First-principles data

PBEsol predicts that P diffusing interstitially in HfO₄Zr (Pc) (an ordered alloy, path: the lowest for long-range travel along one line, charge -1) (remark: a rival form or path lies close; not checked against measurements) has a volume of migration, defined as +∂Em/∂p of 2.4 Å3, a strain derivative of the migration barrier for biaxial strain in the (001) plane (tensile positive) of -74 meV/% and a dE_m/dε (uniaxial stress ∥ [100], tensile ε > 0) of -34 meV/%.